Simulation summary

rhodium (Fm3̄m), Rh-site Ni impurity at the 60° dislocation (b = 1/2⟨110⟩), Burgers vector 1/2⟨110⟩, line along ⟨110⟩, glide plane (111), one defect per 8.0 Å of line by PBEsol -> Ni nearest-neighbour distance at the dislocation core 2.5 Å, Loewdin partial charge of the nickel atom at the dislocation core 0.41 e, distance of the lowest-energy site from the dislocation core centre 3.0 Å, excess Voronoi volume of its most stable site in the clean dislocation core -2.5 %
Cu (Fm-3m), Ni on Cu's site at the 1/2⟨110⟩ edge dislocation, Burgers vector 1/2⟨110⟩, line along ⟨112⟩, glide plane (111), one defect per 8.7 Å of line by PBEsol -> Ni nearest-neighbour distance at the dislocation core 2.43 Å, Loewdin partial charge of the nickel atom at the dislocation core 0.00 e, distance of the lowest-energy site from the dislocation core centre 5.6 Å, excess Voronoi volume of its most stable site in the clean dislocation core -2.6 %
silicon (Fd3̄m), Ni_Si at a Lomer edge dislocation, Burgers vector 1/2⟨110⟩, line along ⟨110⟩, glide plane (001), core structure: 5/7 ring, one defect per 15.4 Å of line by r2SCAN (remark: the crystal between the cell's cores is strongly sheared) -> shortest bond length of Ni at the dislocation core in the 0 charge state 2.18 Å, Löwdin atomic charge of Ni at the dislocation core (defect charge state 0) 0.53 e, distance of the lowest-energy site from the dislocation core centre, charge state 0 8.5 Å, excess Voronoi volume of its most stable site in the clean dislocation core, for charge state 0 1.3 %
an extra Ni atom in amorphous Si3N4, charge +1, mean over cells' lowest sites by r2SCAN (remark: this method missed its lab check; a learned potential made the glass; the guest binds to a flaw of the glass in some cells) -> first-neighbour distance of the Ni atom 1.96 Å
gallium phosphide (F4̄3m), Ni interstitial at the P-core 30° Shockley partial dislocation, Burgers vector 1/6⟨112⟩, line along ⟨110⟩, glide plane (111), core structure: glide set, with its core atoms paired along the line, one defect per 15.4 Å of line by r2SCAN -> shortest interatomic distance from Ni in the bulk crystal (charge state 0) 2.26 Å, q_Löwdin(Ni), bulk, defect charge 0 0.52 e, relaxation volume in the bulk, charge state 0 6.0 Å³
nickel interstitial in amorphous Al₂O₃, charge +1, mean over cells' lowest sites by r2SCAN (remark: this method missed its lab check; a learned potential made the glass) -> first-neighbour distance of the Ni atom 1.94 Å
ruthenium aluminide (Pm3̄m), Ni substituting for Al at the (110) antiphase boundary, with a shift of 1/2[1-11], after sliding sideways from the ideal structure by r2SCAN -> nearest-neighbor distance of Ni on the site nearest the fault plane 2.553 Å, distance between Ni and its closest neighboring atom, far from the fault 2.546 Å, relaxation volume far from the fault -2.3 Å³
an extra Ni atom in hydrogenated amorphous silicon nitride (SiN:H) with 20% H, charge +3, mean over cells' lowest sites by r2SCAN (remark: this method missed its lab check; the glass is a bond-switching model; charge or spin leaves the guest in some cells; the guest binds to a flaw of the glass in some cells) -> first-neighbour distance of the Ni atom 1.71 Å
aluminum (Fm3̄m), substitutional Ni on the Al site at the maximum of the generalized stacking fault energy (GSFE) curve for 1/6[112̄] slip on the (111) plane by r2SCAN -> nearest-neighbor distance of Ni on the site nearest the fault plane 2.591 Å, distance between Ni and its closest neighboring atom, far from the fault 2.74 Å, relaxation volume far from the fault -8.9 Å³